{"compound": "HgCd₂Te₃", "space_group": "Imm2", "method": "HSEsol", "total magnetic moment per atom [μB/atom]": 0.0}
{"compound": "GeV₃OS₄", "space_group": "P3", "method": "r2SCAN+rVV10", "total magnetic moment per atom [μB/atom]": 0.0}
{"compound": "GaSnTe(0001) surface", "space_group": "R3̄m", "method": "r2SCAN+rVV10", "work function φ [eV]": 4.4}
{"compound": "wurtzite BeTe(112̄0) surface", "space_group": "P6₃mc", "method": "r2SCAN meta-GGA", "IP [eV]": 5.5}